Simulation summary

According to HSE12s, monoclinic Y₅ScNi₂Zn₄ [C2/m] (+1% biaxial strain in the (001) plane) has a calculated band gap of 0.00 eV.
According to DFT (r2SCAN), Cr2FeGaN [P4/mmm] has a magnetic moment of 1.50 μB/atom.
At the DFT (r2SCAN) level, hexagonal Hf₂Ti₂Al₃ [P6/mmm] shows a density of states within about 0.2 eV of the Fermi level of 0.438 states/eV per atom.
According to DFT (r2SCAN), monoclinic Ti₅Co₂ [C2/c] has a shortest distance from Co to its first shell of neighbours of 2.302 Å and a longest distance from Co to its first shell of neighbours of 2.909 Å.